[ωB97M-V//ωB97X-D3(BJ)] the gas-phase ion-pair formation e⁻ + Ir(C5Me5)(cod) → Ir(C5Me5)⁻ + cod⁺ + e⁻, cod: 1,5-cyclooctadiene (remark: not checked against measurements): thermochemical onset at 0 K = 12.85 eV